| Compound | System | Theory | Remark | Barrier height from the adsorbed reactant to the transition state [eV] |
|---|---|---|---|---|
| SiHCl3* → SiHCl2* + Cl* on Si-terminated tetragonal WSi2(112) with 14.5 preadsorbed Si atoms/nm² | slab area 1.24 × 10⁻¹⁴ cm² per cell | optB88-vdW//rev-vdW-DF2 | the same calculation in rev-vdW-DF2 missed its lab check on clean surfaces' barriers; an adsorbed state may be short-lived; the search may have missed a lower arrangement of the layer; the saddle is mainly another motion than the bond's breaking | 0.36 |
| cyclo[CH(SiH)CHCHCHCH](ads) → cyclo[CH(Si)CHCHCHCH](ads) + H(ads) on Si-terminated HfSi(210) (axis convention b < c < a) | - | optB88-vdW//rev-vdW-DF2 | the same calculation in rev-vdW-DF2 missed its lab check | 0.69 |
| decomposition of surface-bound BH2OC(CH3)(CHC(CH3)(O)) to adsorbed acetylacetonate and adsorbed BH2 on ruthenium (10-11) | acac: acetylacetonate | optB88-vdW//rev-vdW-DF2 | the same calculation in rev-vdW-DF2 missed its lab check; a lower, chelated state may have been missed | 0.81 |
| reaction Ir(EtCp)(CO)2* → Ir(cyclo[C(CHCH3)CHCHCHCH])(CO)2* + H* on Ir(111) precovered with 1.9 (EtCp) per nm² | slab area 1.61 × 10⁻¹⁴ cm² per cell | RPBE//rev-vdW-DF2 | an adsorbate's ring lies on the surface, and has nearly left its metal; the reactant is unbound in this method, so this means little | 0.41 |